Simulation summary

Crystal & Space group & Case & Theory & Calculated bandgap energy [eV] \\
\hline
Na3Cl2I & P-3m1 & +0.8% biaxial strain in the (0001) plane & GW (G₀W₀@LDA) & 5.07 \\